{"compound": "Ba3PbV2O8", "space_group": "No. 38", "method": "HSE06", "remark": "doubtful: it includes the strain energy of another functional's geometry", "heat of formation [eV atom⁻¹]": -2.53}
{"compound": "Be2Re", "space_group": "No. 194", "method": "PBEsol+SOC", "density of states within about 0.4 eV of the Fermi energy [states/eV per atom]": 0.309}
{"compound": "Y2Ni4CuP3", "space_group": "No. 115", "system": "neutral copper vacancy defect, 40-atom cell, from the pure elements", "method": "r2SCAN", "E_form [eV]": -0.53}
{"compound": "SrAu3Si2", "space_group": "No. 12", "method": "PET-OMat-S (machine-learned potential)", "remark": "without LO-TO splitting", "highest optical phonon frequency at Γ [cm⁻¹]": 376}